DFT results

second intermediate in the aqueous cleavage of the Si-N bond of Si(NH2)3-N(SiH3)2 (a cluster model of silicon nitride) by HF2⁻ with NH4⁺, 3 further explicit waters, etchant at 1 mol/L, its parts already together, associative path; at this point: adduct
functional: ωB97M-V/SMD//B3LYP-D4
Wiberg index of the Si–F bond just formed: 0.57